[HSE] hexagonal La2O3 (P-3m1), N on O's site next to N on O's site, charge -1, spin 1/2, on the O site with 6 La at a mean 2.73 Å and the O site with 4 La at a mean 2.39 Å, about Cs symmetry, nucleus: O with 4 La at 2.37 to 2.45 Å, 3.07 Å from the atom with the most spin (remark: this charge is never the stable one): atomic p spin population ρp (PAW sphere) = 0.014 electrons
[HSE] monoclinic Ga2O3, Fe–In defect pair (Fe_Ga–In_Ga), charge +1, spin 2, on the Ga site with 6 O at a mean 2.00 Å and the Ga site with 6 O at a mean 2.00 Å, about C1 symmetry, nucleus: O with 2 Ga at 1.84 Å and 1 Fe at 1.97 Å, 1.97 Å from the atom with the most spin (remark: the ground state is unsure): atomic p spin population ρp (PAW sphere) = 0.113 electrons
[HSE] B4 ZnO, Os incorporated on the Zn sublattice, charge +3, spin 1/2, about Cs symmetry, nucleus: O with 1 Os at 1.79 Å and 2 Zn at 2.16 Å, 1.79 Å from the atom with the most spin: atomic p spin population ρp (PAW sphere) = 0.102 electrons
[HSE] wurtzite GaN (P63mc), Ca on Ga's site next to Cd on Ga's site, charge -1, spin 1/2, about Cs symmetry, nucleus: N with 2 Ga at 1.90 Å, 1 Cd at 2.18 Å and 1 Ca at 2.24 Å, with the most spin: atomic p spin population ρp (PAW sphere) = 0.494 electrons
[HSE] alpha-Al2O3 (R-3c), Pt on Al's site, charge -2, spin 1/2, about C1 symmetry, nucleus: O with 4 Al at 1.86 to 2.01 Å, 2.9 Å from the atom with the most spin (remark: this charge is never the stable one): atomic p spin population ρp (PAW sphere) = 0.015 electrons
[HSE] BN (F-43m, no. 216), Zn incorporated on the B sublattice, charge 0, spin 1/2, about C3v symmetry, nucleus: N with 3 B at 1.50 to 1.53 Å and 1 Zn at 1.81 Å, 2.96 Å from the atom with the most spin, mean of 3 alike: atomic p spin population ρp (PAW sphere) = 0.038 electrons
[HSE] rutile SnO2 (P42/mnm, no. 136), Zn–Zn defect pair (Zn_Sn–Zn_Sn), charge -3, spin 1/2, about Cs symmetry, nucleus: O with 1 Sn at 2.10 Å and 2 Zn at 2.15 to 2.21 Å, with the most spin: atomic p spin population ρp (PAW sphere) = 0.739 electrons
[HSE] tetragonal SrTiO3 (I4/mcm, no. 140), Os incorporated on the Ti sublattice, charge +1, spin 3/2, about C1 symmetry, nucleus: O with 1 Os at 1.93 Å, 1 Ti at 2.06 Å and 2 Sr at 2.73 to 2.75 Å, 1.93 Å from the atom with the most spin (remark: some of the distortion may be the host's own): atomic p spin population ρp (PAW sphere) = 0.114 electrons
[HSE] monoclinic HfO2 (P21/c), Si on Hf's site next to interstitial Cu, charge +2, spin 1/2, about C1 symmetry, nucleus: O with 1 Cu at 1.95 Å and 3 Hf at 2.13 to 2.27 Å, 1.95 Å from the atom with the most spin: atomic p spin population ρp (PAW sphere) = 0.067 electrons
[HSE] bixbyite Y2O3, N–vacancy defect pair (N_O–V_O), charge 0, spin 1/2, about C1 symmetry, nucleus: N with 4 Y at 2.20 to 2.28 Å, part of the defect, 4.51 Å from the atom with the most spin: atomic p spin population ρp (PAW sphere) = 0.014 electrons
[HSE] α-quartz SiO2 (P3221, no. 154), F–Zr defect pair (F_O–Zr_Si), charge 0, spin 1/2, about C1 symmetry, nucleus: O with 2 Si at 1.61 to 1.62 Å, 3.68 Å from the atom with the most spin (remark: this charge is never the stable one): atomic p spin population ρp (PAW sphere) = 0.026 electrons
[HSE] HfZrO4 (Pc, no. 7), La–Sr defect pair (La_Zr–Sr_Hf), polar orthorhombic phase, Hf and Zr in alternate (001) planes, charge 0, spin 1/2, about C1 symmetry, nucleus: O with 1 Zr at 2.03 Å, 1 Hf at 2.07 Å, 1 O at 2.26 Å and 1 La at 2.59 Å, 2.26 Å from the atom with the most spin (remark: the defect's images may have set the spin's place): atomic p spin population ρp (PAW sphere) = 0.367 electrons
[HSE] wurtzite AlN, Na incorporated on the Al sublattice, charge +2, spin 1, about C3v symmetry, nucleus: N with 3 Al at 1.89 to 1.92 Å and 1 Na at 2.21 Å, with the most spin, mean of 3 alike (remark: the ground state is unsure; may be spin-contaminated): atomic p spin population ρp (PAW sphere) = 0.500 electrons
[HSE] HfSiO4 (I41/amd), B on Si's site next to interstitial H, charge +1, spin 1/2, about C1 symmetry, nucleus: O with 1 B at 1.41 Å and 2 Hf at 2.17 to 2.28 Å, 2.44 Å from the atom with the most spin: atomic p spin population ρp (PAW sphere) = 0.062 electrons
[HSE] monoclinic ZrO2 (P21/c), Si on Zr's site next to interstitial H, charge 0, spin 1/2, about C1 symmetry, nucleus: O with 1 Si at 1.64 Å and 2 Zr at 2.16 to 2.17 Å, 1.64 Å from the atom with the most spin (remark: this charge is never the stable one): atomic p spin population ρp (PAW sphere) = 0.027 electrons
[HSE] bixbyite In2O3 (Ia-3), N on O's site next to Ti on In's site, charge +1, spin 1/2, on the In site with 6 O at a mean 2.19 Å, about C1 symmetry, nucleus: O with 4 In at 2.14 to 2.23 Å, 2.87 Å from the atom with the most spin (remark: this charge is never the stable one): atomic p spin population ρp (PAW sphere) = 0.024 electrons
[HSE] 4H-SiC (P63mc), Be on Si's site, 4H polytype, charge -1, spin 1/2, on the hexagonal site of Si, about Cs symmetry, nucleus: Be with 3 C at 1.82 to 1.83 Å, part of the defect, 2.29 Å from the atom with the most spin: atomic p spin population ρp (PAW sphere) = 0.019 electrons
[HSE] InGaZnO4 (P2/m, no. 10), oxygen divacancy (V_O–V_O), Ga and Zn ordered in rows, charge +1, spin 1/2, on the O site with 3 In and 1 Zn at a mean 2.12 Å and the O site with 3 In and 1 Zn at a mean 2.12 Å, about C2h symmetry, nucleus: O with 1 Ga at 1.94 Å and 3 In at 2.19 to 2.24 Å, 2.19 Å from the atom with the most spin, mean of 4 alike (remark: this charge is never the stable one): atomic p spin population ρp (PAW sphere) = 0.012 electrons
[HSE] rutile TiO2 (P42/mnm, no. 136), Pt incorporated on the Ti sublattice, charge +1, spin 1/2, about C1 symmetry, nucleus: O with 1 Pt at 1.97 Å and 2 Ti at 1.97 to 1.99 Å, 3.87 Å from the atom with the most spin: atomic p spin population ρp (PAW sphere) = 0.059 electrons
[HSE] MgO (Fm-3m, no. 225), N–Na defect pair (N_O–Na_Mg), charge +3, spin 1/2, about C1 symmetry, nucleus: O with 1 N at 1.37 Å and 6 Mg at 2.18 to 2.47 Å, 1.37 Å from the atom with the most spin: atomic p spin population ρp (PAW sphere) = 0.115 electrons
[HSE] beta-Si3N4, B–Mg defect pair (B_Si–Mg_Si), charge 0, spin 1/2, about C1 symmetry, nucleus: N with 2 Si at 1.63 to 1.66 Å and 1 Mg at 1.95 Å, 2.63 Å from the atom with the most spin: atomic p spin population ρp (PAW sphere) = 0.031 electrons